Computed values

Formula & Symmetry & Case & Method & Remark & Result \\
\hline
D019 WIr$_{3}$ & - & - & r²SCAN & - & formation energy from the elements -0.36 eV atom⁻¹ \\
trigonal Sn$_{3}$SeS$_{5}$ & P3m1, no. 156 & biaxially strained by +0.75% in the (0001) plane & r2SCAN+D3(BJ) & without LO-TO splitting & highest phonon wavenumber at q = 0 (without LO–TO splitting) 351 cm-1 \\
tetragonal Na$_{2}$CuNbS$_{4}$ & I$\bar{4}$2m, no. 121 & - & HSE06 & - & V/N 24.4 Å3/atom \\
tetragonal Ta$_{2}$Se & P4/nmm, no. 129 & +1.6% uniaxial strain parallel to [100] & r2SCAN-L & - & DOS within ~0.2 eV of E$_{F}$ 0.600 states/eV per atom \\
triclinic Bi$_{2}$Sb$_{4}$O$_{8}$Te & P$\bar{1}$, no. 2 & - & r²SCAN & doubtful: two programs disagree under PBEsol & directional harmonic mean hole mass ⟨1/m$_{h}$*⟩⁻¹ 0.865 mₑ \\
CaZnP & C2/m & +3% uniaxial strain along [010] & HSE06 & without LO-TO splitting & highest phonon wavenumber at q = 0 (without LO–TO splitting) 283 cm-1 \\
CsLiSnBr4Cl2 & C2 & - & HSE06 & - & lowest zone-center optical phonon frequency (negative if imaginary) 25.13 cm-1 \\
MoTaV2Ge2 & P4mm & - & r²SCAN & - & DOS within ~0.2 eV of E$_{F}$ 0.690 states/eV per atom; direction-averaged ω$_{p}$ 3.867 eV; ħω_p,ab 4.188 eV; Drude ħω_p (c-axis component) 3.127 eV; directionally averaged resistivity–mean free path product 11.02 10⁻¹⁶ Ω m²; basal-plane resistivity scaling figure of merit (ρ$_{0λ}$) 9.759 10⁻¹⁶ Ω m² \\
tetragonal CaInSe$_{2}$ & P4/mmm, no. 123 & - & LDA & - & DOS within ~0.2 eV of E$_{F}$ 0.272 states/eV per atom; average v$_{F}$ 7.695 10⁵ m/s; G$_{VRH}$ 24.16 GPa; Young's modulus (Voigt–Reuss–Hill average) 63.98 GPa; second-order elastic constant C$_{11}$ 97.45 GPa; second-order elastic constant C$_{12}$ 49.65 GPa \\
monoclinic AsTe$_{2}$ & C2/m, no. 12 & - & PBEsol & - & V/N 27.2 Å3/atom \\
tetragonal Pd$_{3}$PtNi$_{4}$Ge$_{2}$Si$_{2}$ & I4mm, no. 107 & - & r²SCAN & - & theoretical density 10.08 g/cm^3; mean nearest-neighbour distance 2.340 angstrom; lattice constant a 5.058 angstrom; lattice constant c 12.24 angstrom; average distance between Pt and its 13 nearest neighbours 2.832 angstrom; average distance between Pd and its 13 nearest neighbours 2.799 angstrom \\
monoclinic Ba$_{3}$Hf$_{2}$TiP$_{6}$ & C2/m, no. 12 & - & PBEsol & - & DOS within ~0.4 eV of E$_{F}$ 0.266 states/eV per atom; G$_{VRH}$ 42.99 GPa; Young's modulus (Voigt–Reuss–Hill average) 108.7 GPa; max. Γ phonon freq. (computed cell) 318.9 cm-1; enthalpy of mixing ΔH$_{mix}$ from the R$\bar{3}$m end members BaTiP$_{2}$ and BaHfP$_{2}$ 7.844 meV/atom; Voigt-Reuss-Hill Poisson ratio ν$_{VRH}$ 0.264 \\